According to GGA-PBEsol, tetragonal NiCo2Si3 [P4/mmm] has a ρλ along the c-axis of 14.78 10⁻¹⁶ Ω m².

At the GGA-PBE level, hcp Ca [P63/mmc] (started as hcp) shows a ρλ along the c-axis of 13.51 10⁻¹⁶ Ω m².